rutile ruthenium dioxide (100), 11.2 Å film | PBE (remark: doubtful: it includes the strain energy of another functional's geometry) | specific surface energy: 1.33 J/m^2
ordered GaP0.2As0.8 (11-20) in R3m, 4.0 Å film | optB88-vdW | conduction band minimum below the vacuum level: 3.82 eV
MoRu (110) in Pm-3m, 6.6 Å film | PBEsol (remark: doubtful) | net magnetization: 0.08 μB/atom
Ga4Al3InSb8 in P3m1 | MACE-MPA-0 (machine-learned potential) | formation energy from the elements: -0.16 eV atom⁻¹
scheelite lanthanum niobate | PBE | lattice parameter a: 5.429 Å | c-axis lattice parameter: 11.72 Å | ρ: 5.686 g/cm³ | average distance from each atom to its closest neighbor: 1.982 Å | shortest interatomic distance d_min: 1.875 Å [experiment: LaNbO4 (monoclinic, C2/c): density = 5.906 g/cm³ (powder, X-ray density, XRD unit cell)]
HfTaN2 in P-6m2, neutral N vacancy, 36-atom cell | PBE | DOS within ~0.4 eV of EF: 0.365 states/eV per atom
LiLaSb2 in P4/nmm, (100) surface, 6.5 Å film | PBEsol | ionization potential (IP): 3.31 eV
MnFe2Co (110) in P4mm, 5.9 Å film | r2SCAN | DOS within ~0.2 eV of EF: 0.763 states/eV per atom | spin polarization near EF: -55.35 % | largest single-site spin moment (m_max): 3.550 μ_B
rock-salt ZnO in Fm-3m, (001) surface, 6.4 Å film | HSE06@PBE | calculated energy gap: 2.46 eV [experiment: bulk ZnO (P63mc): band gap = 3.37 eV (300 K)]
Nb2Mn, (0001)-oriented film, about 11 Å thick ({111} on the underlying cubic axes), with Ta for the outermost Nb | PBE | calculated energy gap: 0.00 eV
In4TeSe2S in Cm | r2SCAN+D3(BJ) | formation energy from the elements: -0.61 eV atom⁻¹
WMoS2Se2 in Pm, atomically thin sheet, 2 layers | PBE+D3(BJ) (remark: doubtful) | ionization potential (IP): 5.77 eV